Calculated properties

| Crystal | Space group | System | Method | Remark | Result |
|---|---|---|---|---|---|
| beta-Ga2O3 | C2/m | Zr–H defect pair (Zr_Ga–H_i), charge 0, at a 6-fold site of Ga, Cs symmetry, local vibrational mode: the highest of 3 | r²SCAN | - | harmonic frequency ω 1514 1/cm; ω_harm (80-site cell, 1 k-point) 1528 1/cm; harmonic LVM frequency ω after D-for-H substitution at the defect 1101 1/cm |
| O_i near the o-HfO2(100)/a-SiO2 interface | - | host a-SiO2, depth from interface 1: 1.2 Å, bonded neighbors: 2 O at q = +2, 1 Hf and 1 Si at q = -2 | r²SCAN | one site in one model; includes a wider rearrangement of the stack; the defect moves or rebonds away from this site; its depth differs with its charge; the same calculation in HSE06 missed its lab check | effective correlation energy U for defect charge q = +1 1.14 eV; effective correlation energy U for defect charge q = 0 0.93 eV |
| α-cristobalite SiO2(101) with 4.9 single silanols per nm² | - | reaction O-VO(OiPr)2* + H2O + H2O → O-VO(OH)(OiPr)* + iPrOH + H2O (co-reactant's ligand exchange; following O-H* + VO(OiPr)3 → O-VO(OiPr)2* + iPrOH; the grafted V is bonded to one O of the surface), 1.63 nm² cell | ωB97M-V//r2SCAN+rVV10 | r2SCAN+rVV10 missed its lab check on barriers; a higher saddle may lie on the way | forward reaction barrier from the adsorbed state 0.95 eV; relative energy of the transition state (zero = separated reactants) -0.31 eV; reverse activation energy from the adsorbed products 0.47 eV; energetic span of the reaction path, desorption included (largest rise from any state to a later one) 1.67 eV |
| monoclinic ZrO2 | P21/c | Al–C defect pair (Al_Zr–C_O), minimum-energy configuration at every charge state | r²SCAN | not checked against measurements | lowest principal value of the elastic dipole tensor for q = +1, EF = E_VBM (positive = expansive) -7.7 eV; elastic dipole tensor, middle principal component, q = +1, EF at VBM, positive if the defect expands the lattice -2.7 eV; elastic dipole tensor, max. principal value (q = +1, EF at VBM, > 0 for expansion) 8.2 eV |
| first intermediate formed when OH⁻ cleaves the Si-Si bond of Si(OH)3-SiF3 (a cluster model of silicon) in aqueous solution | - | 3 further explicit waters, etchant at 1 mol/L, associative path; at this point: adduct | ωB97M-V/SMD//B3LYP-D4 | - | Si-Si Wiberg bond order (bond to the leaving group) 0.69; intrinsic atomic orbital partial charge on the central silicon atom 1.55 e; leaving Si atom charge (IAO) 1.45 e |
| C diffusion along the coincidence interface of Rh(111) with TiN(001) | - | 16:11 heterointerface supercell, azimuthal angle 4.3°, misfit strain of 2.4% and -0.8% accommodated in TiN | PBEsol | the same calculation in r2SCAN missed its lab check; an idealized interface | relative stability of substitutional C (energy above the lowest-energy C state there) 1.44 eV; excess energy of C on an interstitial site over the most favorable C configuration there 0.00 eV |
| wurtzite ZnO | - | Re replacing Zn, charge +3, spin 1, about C3v symmetry, nucleus: O with 1 Re at 2.00 Å and 3 Zn at 2.09 Å, 2.0 Å from the atom with the most spin | HSE06 | - | a_iso(¹⁷O) -3.59 MHz; anisotropic ¹⁷O hyperfine coupling constant b (A∥ = a + 2b) 5.36 MHz; quadrupolar coupling constant χ of oxygen-17 -2.67 MHz; ηQ 0.00; Voronoi atomic spin population ρ 0.122 electrons; s-orbital spin population in the atom's PAW sphere 0.001 electrons |
| the reaction Rh(cod)(Cp)* → Rh(Cp)* + cod* on Rh(111) precovered with 5.1 H per nm² | - | 1.57 nm² cell, cod: 1,5-cyclooctadiene | optB88-vdW//rev-vdW-DF2 | the same calculation in rev-vdW-DF2 missed its lab check on clean surfaces' barriers; any barrier to entering the layer is left out; DFT didn't follow the whole path | transition-state energy relative to the gas-phase reactant 0.05 eV |
| Ir_Pt in Pt(111) (site depth 2.3 Å) | - | - | rev-vdW-DF2 | - | vertical offset of Ir above the highest atoms of the clean substrate -2.30 Å; off-center displacement of Ir 0.01 Å; nearest Ir–Pt separation 2.77 Å; q_Bader(Ir) 0.20 e; largest host-lattice atomic displacement u_max 0.03 Å |
| iridium(111) carrying a quarter monolayer of oxygen in fcc hollows, (2×2) | - | band of the skeletal bend at CH bonded to two C and Ru (mixed with the antisymmetric Ru-C stretch of CH bonded to two C and Ru; 2 modes per cell) at the reacting site after the step RuCp2 → Ru(C5H5)* + C5H5*, computational cell 1.0 nm² in area | r2SCAN+rVV10 | not checked against measurements; the product may have lower forms | absolute IR intensity A per cell (E-field perpendicular to the surface) 0.2 km/mol |
| InF3 (01-12) | - | reaction In(OiPr)* + F* + iPrOH(g) → In(OiPr)2* + HF(g) at a top In atom (originally bonded to 6 F), periodic surface cell, 1.17 nm² in area | ωB97M-V//r2SCAN+rVV10 | not checked against measurements; a state may be metastable | ligand-uptake reaction energy 0.21 eV |
| amorphous indium gallium zinc oxide with an atomic ratio of In:Ga:Zn = 5:1:6 | - | In atom (with a share of the trapped electrons; neighbours O at 2.15, 2.17, 2.18, 2.22 and 2.29 Å; nearest metal In at 2.94 Å; 1.89 Å from the defect) at an O vacancy with one H 2.5 Å away (charge -1; as H on metal; the missing O was bonded to 2 In and 2 Zn; the metals nearest to the vacant site are In at 1.6 Å, In at 1.9 Å, In at 2.5 Å, Zn at 2.5 Å and Zn at 2.8 Å) | r²SCAN | such values missed their lab check, which had only other elements; a learned potential made the glass; it may ionize in a larger cell; metals trap two of the electrons, and in HSE06 such forms are almost never as stable as charge +1; includes a lasting rearrangement of the glass | ¹¹⁵In C_Q 88 MHz; asymmetry parameter η of the electric field gradient tensor 0.67 |
| a-In-Zn-O (cation ratio In:Zn = 1:3) | - | Zn atom (bonded to 4 O; 3.82 Å from the defect) at an O vacancy (charge +2; the missing O was bonded to 1 In and 3 Zn; nearest metals Zn at 2.3 Å, Zn at 2.3 Å, Zn at 2.5 Å, In at 2.5 Å and Zn at 3.1 Å) | HSE06 on r2SCAN geometries | such values missed their lab check; a learned potential made the glass; includes a lasting rearrangement of the glass | nuclear quadrupole coupling constant C_Q of ⁶⁷Zn 23.9 MHz |
| adsorbate-free Al(111) surface | - | ordered monolayer of the carboxylic acid C13H26O2 (R-COOH → RCOO* + ½ H2, R = dodecyl), 4.15 molecules/nm², 2 per cell | BEEF-vdW on rev-vdW-DF2 geometries | not checked against measurements | substrate work function before coating 4.27 eV |
| antipolar orthorhombic (Pbca) Hf0.5Zr0.5O2 doped with 6.25 cat.% Sn | - | Hf15Zr15Sn2O64 SQS supercell, one configuration, matched to the polar phase's (111) plane at +2% biaxial strain, own lowest-energy orientation | PBEsol | not checked against measurements | minimum pseudocubic lattice parameter 5.061 Å; bpc (apc ≤ bpc ≤ cpc) 5.097 Å; longest pseudocubic lattice parameter 5.279 Å |
| hydroxylated m-HfO2(-111) with 2.3 terminal and 2.3 bridging OH groups per nm² | - | band of the Hf-O stretch of OH bonded to two Hf (mixed with the bend of OH bonded to two Hf; the higher in wavenumber of 2 such; one mode per cell) at the reacting site after the step O-H* + HfCl4 → O-HfCl3* + HCl, computational cell 1.3 nm² in area | rev-vdW-DF2 | such values missed their lab check in r2SCAN+rVV10; the product may have lower forms; less sure, as it couples to atoms that were held | harmonic frequency ω 592 1/cm |